Calculated properties

Formula, System, Functional, Remark, Result
a-InGaZnO4 at a low density of 4.75 g/cm³, "Zn atom (bonded to 4 O; 2.38 Å from the defect) at interstitial H (charge -1; as a hydroxyl; nearest metals Zn at 2.4 Å, In at 2.6 Å, In at 2.6 Å, In at 2.9 Å and Zn at 3.2 Å)", HSE06 on r2SCAN geometries, "such values missed their lab check; a learned potential made the glass; it may ionize in a larger cell; metals trap two of the electrons, and in HSE06 such forms are almost never as stable as charge +1", ⁶⁷Zn C_Q 19.0 MHz
amorphous Ga-Zn mixed oxide with a molar Ga-to-Zn ratio of 1:5, "Zn atom (bonded to 4 O and 1 H; to 4 O without the defect; 1.77 Å from the defect) at an O vacancy holding one H (charge -1; as H on metal; the missing O was bonded to 2 Ga and 1 Zn; nearest metals Ga at 1.7 Å, Zn at 1.8 Å, Ga at 2.5 Å, Zn at 3.1 Å and Zn at 3.3 Å)", HSE06 on r2SCAN geometries, "such values missed their lab check; a learned potential made the glass; metals trap two of the electrons, and in HSE06 such forms are almost never as stable as charge +1", ⁶⁷Zn C_Q 20.7 MHz
amorphous Ga-Zn mixed oxide with a molar Ga-to-Zn ratio of 1:1, "Zn atom (bonded to 4 O; 2.94 Å from the defect) at interstitial H (charge +1; as a hydroxyl; nearest metals Ga at 2.3 Å, Zn at 2.3 Å, Ga at 2.4 Å, Ga at 2.6 Å and Zn at 2.8 Å)", LAK on r2SCAN geometries, such values missed their lab check; a learned potential made the glass, ⁶⁷Zn C_Q 27.6 MHz
amorphous In-Ga-Zn oxide (In:Ga:Zn = 1:3:6), "Zn atom (bonded to 4 O; 3.83 Å from the defect) at an O vacancy holding one H (charge +1; as H on metal; the missing O was bonded to 1 Ga and 3 Zn; nearest metals Zn at 1.7 Å, Zn at 1.9 Å, Zn at 2.2 Å, Ga at 2.9 Å and Zn at 2.9 Å)", HSE06 on r2SCAN geometries, such values missed their lab check; a learned potential made the glass, ⁶⁷Zn C_Q 36.5 MHz
amorphous indium gallium zinc oxide with an atomic ratio of In:Ga:Zn = 4:2:3, "Zn atom (bonded to 5 O; 3.41 Å from the defect) at an O vacancy (charge +2; the missing O was bonded to 2 In and 2 Ga; nearest metals Ga at 2.3 Å, In at 2.3 Å, Ga at 2.6 Å, In at 2.6 Å and In at 3.4 Å)", LAK on r2SCAN geometries, such values missed their lab check; a learned potential made the glass, ⁶⁷Zn C_Q 16.9 MHz
amorphous In-Zn oxide (In:Zn = 1:1), "Zn atom (bonded to 4 O; to 5 O without the defect; 3.81 Å from the defect) at an O vacancy holding one H (charge +1; as H on metal; the missing O was bonded to 1 In and 3 Zn; nearest metals Zn at 1.7 Å, In at 2.2 Å, Zn at 2.4 Å, Zn at 2.5 Å and In at 3.3 Å)", HSE06 on r2SCAN geometries, such values missed their lab check; a learned potential made the glass, ⁶⁷Zn C_Q 20.2 MHz
amorphous In-Ga-Zn oxide (In:Ga:Zn = 1:2:1), "Zn atom (bonded to 4 O; 2.79 Å from the defect) at interstitial H (charge +1; as a hydroxyl; nearest metals Ga at 2.4 Å, Ga at 2.4 Å, Zn at 2.4 Å, Ga at 2.7 Å and Zn at 2.8 Å)", HSE06 on r2SCAN geometries, such values missed their lab check; a learned potential made the glass, ⁶⁷Zn C_Q -15.1 MHz
amorphous indium gallium zinc oxide with an atomic ratio of In:Ga:Zn = 1:3:2, "Zn atom (bonded to 4 O; 3.49 Å from the defect) at an O vacancy holding one H (charge -1; as H on metal; the missing O was bonded to 1 In, 1 Ga and 2 Zn; nearest metals Zn at 1.4 Å, Ga at 1.6 Å, Zn at 2.3 Å, In at 2.4 Å and Ga at 3.4 Å)", HSE06 on r2SCAN geometries, "such values missed their lab check; a learned potential made the glass; it may ionize in a larger cell; metals trap two of the electrons, and in HSE06 such forms are almost never as stable as charge +1", ⁶⁷Zn C_Q 20.0 MHz
amorphous indium gallium zinc oxide with an atomic ratio of In:Ga:Zn = 2:3:1, "Zn atom (bonded to 4 O; 3.88 Å from the defect) at interstitial H (charge -1; as H on metal; nearest metals Ga at 1.5 Å, Ga at 1.9 Å, Ga at 3.1 Å, Ga at 3.6 Å and In at 3.8 Å)", DFT (r2SCAN), such values missed their lab check; a learned potential made the glass; usually not the lowest form at this charge; includes a lasting rearrangement of the glass, ⁶⁷Zn C_Q 23.5 MHz; electric field gradient asymmetry parameter 0.24
amorphous In-Zn mixed oxide with a molar In-to-Zn ratio of 1:3, "Zn atom (bonded to 4 O at 1.94 to 2.05 Å), defect-free, quenched sample 4", LAK on r2SCAN geometries, such values missed their lab check; a learned potential made the glass, ⁶⁷Zn C_Q 22.2 MHz
amorphous indium gallium zinc oxide with an atomic ratio of In:Ga:Zn = 1:1:4, "Zn atom (bonded to 5 O; to 4 O without the defect; 2.40 Å from the defect) at interstitial H (charge -1; as a hydroxyl; nearest metals Zn at 2.4 Å, Zn at 2.4 Å, Ga at 3.1 Å, In at 3.4 Å and Ga at 3.4 Å)", LAK on r2SCAN geometries, "such values missed their lab check; a learned potential made the glass; metals trap two of the electrons, and in HSE06 such forms are almost never as stable as charge +1", ⁶⁷Zn C_Q 16.6 MHz
amorphous indium gallium zinc oxide with an atomic ratio of In:Ga:Zn = 3:1:2, "Zn atom (bonded to 5 O at 1.98 to 2.23 Å), defect-free, quenched sample 3", LAK on r2SCAN geometries, such values missed their lab check; a learned potential made the glass, ⁶⁷Zn C_Q 13.4 MHz
amorphous In-Ga-Zn oxide (In:Ga:Zn = 2:1:2), "Zn atom (bonded to 4 O at 1.93 to 2.06 Å), defect-free, quenched sample 4", r2SCAN with semicore states, such values missed their lab check; a learned potential made the glass, ⁶⁷Zn C_Q 23.6 MHz
amorphous In-Zn mixed oxide with a molar In-to-Zn ratio of 1:5, "Zn atom (bonded to 5 O; 3.56 Å from the defect) at an O vacancy holding one H (charge -1; as H on metal; the missing O was bonded to 4 Zn; nearest metals Zn at 1.8 Å, Zn at 1.9 Å, Zn at 2.4 Å, Zn at 2.6 Å and Zn at 3.2 Å)", DFT (r2SCAN), "such values missed their lab check; a learned potential made the glass; it may ionize in a larger cell; metals trap two of the electrons, and in HSE06 such forms are almost never as stable as charge +1", ⁶⁷Zn C_Q 19.6 MHz; electric field gradient asymmetry parameter 0.35
amorphous indium gallium zinc oxide with an atomic ratio of In:Ga:Zn = 3:1:1, "Zn atom (bonded to 3 O; to 4 O without the defect; 2.63 Å from the defect) at an O vacancy holding one H (charge +1; as H on metal; the missing O was bonded to 2 In and 2 Zn; nearest metals Zn at 2.0 Å, In at 2.1 Å, In at 2.4 Å, Zn at 2.6 Å and Zn at 3.1 Å)", HSE06 on r2SCAN geometries, such values missed their lab check; a learned potential made the glass, ⁶⁷Zn C_Q 52.8 MHz
amorphous In-Ga-Zn oxide (In:Ga:Zn = 1:1:2), "Zn atom (bonded to 4 O and 1 H; to 4 O without the defect; 1.95 Å from the defect) at an O vacancy holding one H (charge -1; as H on metal; the missing O was bonded to 2 Ga and 1 Zn; nearest metals Ga at 1.6 Å, Zn at 2.0 Å, In at 3.0 Å, Zn at 3.2 Å and Zn at 3.4 Å)", LAK on r2SCAN geometries, "such values missed their lab check; a learned potential made the glass; it may ionize in a larger cell; metals trap two of the electrons, and in HSE06 such forms are almost never as stable as charge +1; includes a lasting rearrangement of the glass", ⁶⁷Zn C_Q -20.4 MHz